DFT (PBEsol) run on Pd3B (Pnma), r2SCAN-relaxed structure, c < a < b finished: ballistic conductance per unit area across the (001) plane = 0.610 ×10¹⁵ S/m², ballistic conductance per unit area across the (100) plane = 0.438 ×10¹⁵ S/m², ballistic conductance per unit area across the (010) plane = 0.608 ×10¹⁵ S/m², ballistic conductance per unit area across the (110) plane = 0.520 ×10¹⁵ S/m², ballistic conductance per unit area across the (101) plane = 0.556 ×10¹⁵ S/m², ballistic conductance per unit area across the (011) plane = 0.629 ×10¹⁵ S/m²
RPBE run on CrB-type HfAl (Cmcm) (remark: not checked against measurements) finished: ballistic conductance per unit area across the (111) plane = 0.717 ×10¹⁵ S/m², direction-averaged specific Sharvin conductance = 0.586 ×10¹⁵ S/m²
hybrid DFT (HSE06) run on TaNi2Te2 (Pnma), r²SCAN geometry, b < a < c setting (remark: without dispersion, so weakly bound layers or chains may lie too far apart) finished: ballistic conductance per unit area across the (001) plane = 0.0337 ×10¹⁵ S/m², ballistic conductance per unit area across the (100) plane = 0.417 ×10¹⁵ S/m², ballistic conductance per unit area across the (010) plane = 0.399 ×10¹⁵ S/m², ballistic conductance per unit area across the (110) plane = 0.412 ×10¹⁵ S/m², ballistic conductance per unit area across the (101) plane = 0.393 ×10¹⁵ S/m², ballistic conductance per unit area across the (011) plane = 0.391 ×10¹⁵ S/m²
LAK run on NaPt3B (P6/mmm), cell and coordinates from the r²SCAN meta-GGA finished: ballistic conductance per unit area across the (0001) plane = 0.533 ×10¹⁵ S/m², ballistic conductance per unit area across the (10-10) plane = 0.509 ×10¹⁵ S/m², ballistic conductance per unit area across the (11-20) plane = 0.532 ×10¹⁵ S/m², ballistic conductance per unit area across the (10-11) plane = 0.580 ×10¹⁵ S/m²
DFT (PBEsol) run on K6ZnBi5 (Pmmn), DFT-r2SCAN optimised structure, a0 < c0 < b0 (remark: without dispersion, so weakly bound layers or chains may lie too far apart; its Fermi surface is small, so slight doping could change this greatly) finished: ballistic conductance per unit area across the (111) plane = 0.0803 ×10¹⁵ S/m²
hybrid DFT (HSE06) run on V2P (Pnma), r²SCAN geometry, b < a < c setting finished: ballistic conductance per unit area across the (111) plane = 0.572 ×10¹⁵ S/m²
hybrid DFT (HSE06) run on Ca3Pd (Pnma), r2SCAN-relaxed structure, c < a < b finished: ballistic conductance per unit area across the (001) plane = 0.324 ×10¹⁵ S/m², ballistic conductance per unit area across the (100) plane = 0.308 ×10¹⁵ S/m², ballistic conductance per unit area across the (010) plane = 0.266 ×10¹⁵ S/m², ballistic conductance per unit area across the (110) plane = 0.297 ×10¹⁵ S/m², ballistic conductance per unit area across the (101) plane = 0.308 ×10¹⁵ S/m², ballistic conductance per unit area across the (011) plane = 0.307 ×10¹⁵ S/m²
DFT (PBEsol) run on rock-salt HfC (Fm-3m), r2SCAN structure finished: ballistic conductance per unit area across the (001) plane = 0.260 ×10¹⁵ S/m², ballistic conductance per unit area across the (110) plane = 0.275 ×10¹⁵ S/m², ballistic conductance per unit area across the (111) plane = 0.288 ×10¹⁵ S/m²
RPBE run on L12 Ag3In (remark: not checked against measurements) finished: ballistic conductance per unit area across the (001) plane = 0.756 ×10¹⁵ S/m², ballistic conductance per unit area across the (110) plane = 0.810 ×10¹⁵ S/m², ballistic conductance per unit area across the (111) plane = 0.804 ×10¹⁵ S/m², direction-averaged specific Sharvin conductance = 0.790 ×10¹⁵ S/m²
DFT (PBEsol) run on LiMg2Tl (Fm-3m), r2SCAN structure (remark: the lattice has imaginary phonons at 295 K in one or more functionals) finished: ballistic conductance per unit area across the (001) plane = 0.391 ×10¹⁵ S/m², ballistic conductance per unit area across the (110) plane = 0.389 ×10¹⁵ S/m², ballistic conductance per unit area across the (111) plane = 0.385 ×10¹⁵ S/m²
DFT (r2SCAN) run on epsilon-Ni3N, cell and coordinates from the r²SCAN meta-GGA finished: ballistic conductance per unit area across the (0001) plane = 0.680 ×10¹⁵ S/m², ballistic conductance per unit area across the (10-10) plane = 0.412 ×10¹⁵ S/m², ballistic conductance per unit area across the (11-20) plane = 0.414 ×10¹⁵ S/m², ballistic conductance per unit area across the (10-11) plane = 0.553 ×10¹⁵ S/m²
DFT (PBEsol) run on YNi2Ge2 (I4/mmm) (remark: not checked against measurements) finished: ballistic conductance per unit area across the (001) plane = 0.748 ×10¹⁵ S/m², ballistic conductance per unit area across the (100) plane = 0.628 ×10¹⁵ S/m², ballistic conductance per unit area across the (110) plane = 0.612 ×10¹⁵ S/m², ballistic conductance per unit area across the (101) plane = 0.678 ×10¹⁵ S/m², ballistic conductance per unit area across the (111) plane = 0.642 ×10¹⁵ S/m², direction-averaged specific Sharvin conductance = 0.689 ×10¹⁵ S/m²
DFT (r2SCAN) run on La2InSi2 (Pbam), r2SCAN-relaxed structure, c < a < b finished: ballistic conductance per unit area across the (111) plane = 0.293 ×10¹⁵ S/m²
r2SCAN with spin–orbit coupling run on Nb5Sb4 (I4/m), cell and coordinates from the r²SCAN meta-GGA finished: ballistic conductance per unit area across the (001) plane = 0.327 ×10¹⁵ S/m², ballistic conductance per unit area across the (100) plane = 0.267 ×10¹⁵ S/m², ballistic conductance per unit area across the (110) plane = 0.245 ×10¹⁵ S/m², ballistic conductance per unit area across the (101) plane = 0.321 ×10¹⁵ S/m², ballistic conductance per unit area across the (111) plane = 0.316 ×10¹⁵ S/m²
hybrid DFT (HSE06) run on La2Ru3Ge5 (Ibam), r2SCAN structure, axes c < a < b finished: ballistic conductance per unit area across the (111) plane = 0.102 ×10¹⁵ S/m²
RPBE run on ZrNi2Al5 (I4/mmm) (remark: not checked against measurements) finished: ballistic conductance per unit area across the (001) plane = 0.293 ×10¹⁵ S/m², ballistic conductance per unit area across the (100) plane = 0.492 ×10¹⁵ S/m², ballistic conductance per unit area across the (110) plane = 0.500 ×10¹⁵ S/m², ballistic conductance per unit area across the (101) plane = 0.480 ×10¹⁵ S/m², ballistic conductance per unit area across the (111) plane = 0.493 ×10¹⁵ S/m², direction-averaged specific Sharvin conductance = 0.431 ×10¹⁵ S/m²
LAK run on LuIrSn (P-62m), cell and coordinates from the r²SCAN meta-GGA finished: ballistic conductance per unit area across the (0001) plane = 0.613 ×10¹⁵ S/m², ballistic conductance per unit area across the (10-10) plane = 0.324 ×10¹⁵ S/m², ballistic conductance per unit area across the (11-20) plane = 0.322 ×10¹⁵ S/m², ballistic conductance per unit area across the (10-11) plane = 0.560 ×10¹⁵ S/m²
DFT (PBEsol) run on LiIrB (Fddd), r2SCAN structure, axes a < b < c finished: ballistic conductance per unit area across the (111) plane = 0.139 ×10¹⁵ S/m²
LAK run on LuHCl (R-3m), cell and coordinates from the r²SCAN meta-GGA (remark: without dispersion, so weakly bound layers or chains may lie too far apart) finished: ballistic conductance per unit area across the (0001) plane = 0.0194 ×10¹⁵ S/m², ballistic conductance per unit area across the (10-10) plane = 0.106 ×10¹⁵ S/m², ballistic conductance per unit area across the (11-20) plane = 0.106 ×10¹⁵ S/m², ballistic conductance per unit area across the (10-11) plane = 0.105 ×10¹⁵ S/m²
hybrid DFT (HSE06) run on Mg3Au (P63cm), cell and coordinates from the r²SCAN meta-GGA finished: ballistic conductance per unit area across the (0001) plane = 0.405 ×10¹⁵ S/m², ballistic conductance per unit area across the (10-10) plane = 0.484 ×10¹⁵ S/m², ballistic conductance per unit area across the (11-20) plane = 0.498 ×10¹⁵ S/m², ballistic conductance per unit area across the (10-11) plane = 0.471 ×10¹⁵ S/m²
DFT (PBEsol) run on YRhSi (Pnma), r²SCAN geometry, b < a < c setting finished: ballistic conductance per unit area across the (111) plane = 0.387 ×10¹⁵ S/m²
DFT (PBEsol) run on A15 Nb3Ir, cell and coordinates from the r²SCAN meta-GGA finished: ballistic conductance per unit area across the (001) plane = 0.573 ×10¹⁵ S/m², ballistic conductance per unit area across the (110) plane = 0.587 ×10¹⁵ S/m², ballistic conductance per unit area across the (111) plane = 0.609 ×10¹⁵ S/m²
r2SCAN with spin–orbit coupling run on Ta3Be2 (P4/mbm), r2SCAN structure finished: ballistic conductance per unit area across the (001) plane = 0.940 ×10¹⁵ S/m², ballistic conductance per unit area across the (100) plane = 0.672 ×10¹⁵ S/m², ballistic conductance per unit area across the (110) plane = 0.638 ×10¹⁵ S/m², ballistic conductance per unit area across the (101) plane = 0.912 ×10¹⁵ S/m², ballistic conductance per unit area across the (111) plane = 0.873 ×10¹⁵ S/m²
LAK run on MgCu4In (F-43m), cell and coordinates from the r²SCAN meta-GGA finished: ballistic conductance per unit area across the (001) plane = 0.851 ×10¹⁵ S/m², ballistic conductance per unit area across the (110) plane = 0.897 ×10¹⁵ S/m², ballistic conductance per unit area across the (111) plane = 0.855 ×10¹⁵ S/m²
r2SCAN with spin–orbit coupling run on NbVP (Pnma), r²SCAN geometry, b < a < c setting finished: ballistic conductance per unit area across the (001) plane = 0.562 ×10¹⁵ S/m², ballistic conductance per unit area across the (100) plane = 0.723 ×10¹⁵ S/m², ballistic conductance per unit area across the (010) plane = 0.611 ×10¹⁵ S/m², ballistic conductance per unit area across the (110) plane = 0.643 ×10¹⁵ S/m², ballistic conductance per unit area across the (101) plane = 0.662 ×10¹⁵ S/m², ballistic conductance per unit area across the (011) plane = 0.605 ×10¹⁵ S/m²
LAK run on TaCr2 (Fd-3m), cell and coordinates from the r²SCAN meta-GGA finished: ballistic conductance per unit area across the (001) plane = 0.698 ×10¹⁵ S/m², ballistic conductance per unit area across the (110) plane = 0.704 ×10¹⁵ S/m², ballistic conductance per unit area across the (111) plane = 0.708 ×10¹⁵ S/m²
r2SCAN with spin–orbit coupling run on γ-ZrNiH3, DFT-r2SCAN optimised structure, a0 < c0 < b0 finished: ballistic conductance per unit area across the (111) plane = 0.567 ×10¹⁵ S/m²
DFT (r2SCAN) run on orthorhombic PtSi (Pnma), r²SCAN geometry, b < a < c setting (remark: the lattice has imaginary phonons at 295 K in one or more functionals) finished: ballistic conductance per unit area across the (111) plane = 0.451 ×10¹⁵ S/m²
LAK run on Mn5Si3-type Zr5Si3, cell and coordinates from the r²SCAN meta-GGA finished: ballistic conductance per unit area across the (0001) plane = 0.339 ×10¹⁵ S/m², ballistic conductance per unit area across the (10-10) plane = 0.231 ×10¹⁵ S/m², ballistic conductance per unit area across the (11-20) plane = 0.232 ×10¹⁵ S/m², ballistic conductance per unit area across the (10-11) plane = 0.320 ×10¹⁵ S/m²
hybrid DFT (HSE06) run on Sc2RuIn (P4/mmm), cell and coordinates from the r²SCAN meta-GGA finished: ballistic conductance per unit area across the (001) plane = 0.452 ×10¹⁵ S/m², ballistic conductance per unit area across the (100) plane = 0.282 ×10¹⁵ S/m², ballistic conductance per unit area across the (110) plane = 0.322 ×10¹⁵ S/m², ballistic conductance per unit area across the (101) plane = 0.355 ×10¹⁵ S/m², ballistic conductance per unit area across the (111) plane = 0.359 ×10¹⁵ S/m²
LAK run on LuPt2Si (Pnma), r2SCAN-relaxed structure, c < b < a finished: ballistic conductance per unit area across the (111) plane = 0.345 ×10¹⁵ S/m²
r2SCAN with spin–orbit coupling run on Lu3Ir2Ge3 (Cmcm), relaxed using the r2SCAN functional, a the shortest axis and c the longest finished: ballistic conductance per unit area across the (001) plane = 0.215 ×10¹⁵ S/m², ballistic conductance per unit area across the (100) plane = 0.358 ×10¹⁵ S/m², ballistic conductance per unit area across the (010) plane = 0.236 ×10¹⁵ S/m², ballistic conductance per unit area across the (110) plane = 0.349 ×10¹⁵ S/m², ballistic conductance per unit area across the (101) plane = 0.354 ×10¹⁵ S/m², ballistic conductance per unit area across the (011) plane = 0.227 ×10¹⁵ S/m²